Calculated properties

| Crystal | Symmetry | System | Method | Remark | Surface energy per unit area [J/m2] |
|---|---|---|---|---|---|
| TaNb2O6 | P42/mnm | (001) surface | DFT (r2SCAN) | - | 1.30 |
| Tl2NiTiO6(010) slab | P21/c, #14 | - | DFT (r2SCAN) | - | 0.99 |
| nitrogen trifluoride(10-12) slab | P63mc, #186 | - | r²SCAN+rVV10 | - | 0.09 |
| Mg2HfZr3N6 | P3m1 | (0001) surface | DFT (r2SCAN) | - | 1.68 |
| La3Ga3Al2O12(110) slab | Ia-3d, #230 | - | DFT (r2SCAN) | may be polar | 1.62 |
| Cd2GaAsS2(100) slab | Pmn21, #31 | - | r²SCAN+rVV10 | - | 0.65 |
| LiMoOCl2F3(-111) slab | P-1, #2 | - | r²SCAN+rVV10 | - | 0.24 |
| Li11Nb12O36(01-4) slab | P1, #1 | - | DFT (r2SCAN) | perhaps lowered by a distortion | 0.87 |
| VW(001) slab | Cmmm, #65 | - | DFT (PBEsol) | - | 3.22 |
| Cs2OTe2 | Cc | (001) surface | r²SCAN+rVV10 | may be polar | 0.27 |
| MoIr2 | Pmmn | (001) surface | DFT (r2SCAN) | - | 3.04 |
| HgZn2AsI3(100) slab | Pmm2, #25 | alt. termination | r²SCAN+rVV10 | - | 0.30 |